Computed values

Calculations on B2 C1 Li1 N1 [Pnma, #62] with r2SCAN yield a formation energy from the elements of -0.38 eV/atom.
Calculations on C1 Mn7 [Cmcm, #63] with r2SCAN yield a formation energy from the elements of 0.05 eV/atom.
Calculations on WCuSi2 [C2/m] with r2SCAN yield a formation energy from the elements of -0.20 eV/atom.
With r2SCAN, we obtain for Ga1 Si3 [P-3m1, #164] a formation energy from the elements of 0.14 eV/atom.